{"compound": "(2,4-dimethylpentadienyl)(ethylcyclopentadienyl)ruthenium adsorbed on bare monoclinic WO3(001)", "system": "coverage 0.92 × 10¹⁴ cm⁻², molecular state", "method": "r²SCAN+rVV10", "remark": "the gap nearly closes, so it's sensitive to the cell and method", "nonlocal vdW term of the adsorption energy [eV]": -0.69}
{"compound": "reactant complex of the gas-phase abstraction Cu(acac)2 + H → Cu(CH3C(O)CHC(CH2)O)(acac) + H2", "system": "triplet; acac: acetylacetonate", "method": "PBE0-D3(BJ)//ωB97X-D3(BJ)", "remark": "not checked against measurements", "H_rel (298 K, separated reactants as zero) [kJ/mol]": -1.3}
{"compound": "electron-induced cleavage of a free HfCl3(OH) molecule into neutral HfCl3, the OH⁺ fragment ion and 2 outgoing electrons", "method": "B2GP-PLYP-D3(BJ)//ωB97X-D3(BJ)", "remark": "not checked against measurements", "thermochemical threshold Eth(0 K) [eV]": 18.74}
{"compound": "HfO2 (polar orthorhombic, No. 29) doped with La and Nb on 6.25% and 6.25% of the cation sites respectively", "system": "(001) film with εxx = εyy = +2% in the film plane, one quasirandom Hf28La2Nb2O64 supercell, monodomain, index 1 for the long axis, index 3 for the polarization direction relative to fluorite", "method": "DFT-PBEsol", "remark": "not checked against measurements", "stiffness coefficient C11 [GPa]": 195, "stiffness coefficient C22 [GPa]": 340, "stiffness coefficient C33 [GPa]": 330, "stiffness coefficient C23 [GPa]": 104, "stiffness coefficient C13 [GPa]": 56, "stiffness coefficient C12 [GPa]": 58}
{"compound": "gas-phase protolysis Pt(CH3)3Cp + HCl → Pt(CH3)2CpCl + CH4", "method": "r²SCAN-D4//ωB97X-D3(BJ)", "remark": "the same calculation in ωB97M-V missed its lab check on activation energies", "enthalpy of the singlet transition state for step 2 of 2 relative to the separated reactants at 298 K [kJ/mol]": 110.9}
{"compound": "aqueous half-reaction [RuF4(H2O)2]⁻ + e⁻ ⇌ [RuF4(H2O)2]²⁻", "method": "LC-ωPBE-D3(BJ)/SMD//B3LYP-D4 with no outer waters and a literature proton hydration energy", "remark": "the same calculation in ωB97M-V/SMD missed its lab check; the method's mean absolute error on like measurements is 0.44 V", "E° vs SHE [V]": -1.50}
{"compound": "intermediate formed when BBr3 undergoes gas-phase ligand exchange with AlH3 to yield BHBr2 and AlH2Br", "system": "singlet state, old and new bonds both present", "method": "PW6B95-D3(BJ)//ωB97X-D3(BJ)", "remark": "not checked against measurements", "H_rel (298 K, separated reactants as zero) [kJ/mol]": -116.8}
{"compound": "the reaction Al(CH3)3Cl* → Al(CH3)2Cl* + CH3* on Al-terminated RuAl(100)", "method": "optB88-vdW//rev-vdW-DF2", "remark": "the same calculation in rev-vdW-DF2 missed its lab check; an adsorbate has partly split; only an estimate, as no saddle converged", "forward barrier Ea,fwd, referenced to the adsorbed reactant [eV]": 0.36}